Q: What does a mean-field microkinetic model on r²SCAN+rVV10//rev-vdW-DF2 (worse than guessing on published processes) give for MoOCl4/Si2Cl6/H2 thermal ALD of Mo3Si (dosed in that order) on Si-terminated Mo3Si(110) (doses: 10 Pa for 2 s then 100 Pa for 10 s then 100 Pa for 10 s, with 5 s purges) (remark: this model missed its lab check; some by-products' volatility is assumed; saturation is unsure, as dense layers rebuild the surface; no growth of Mo3Si, with solid SiO2 favoured; that may be false, as this functional puts deposition too far uphill)?
A: The net Mo loading per cycle at T = 200 °C is 0.00 atoms/nm² and the net Si loading per cycle at T = 200 °C is 0.00 atoms/nm².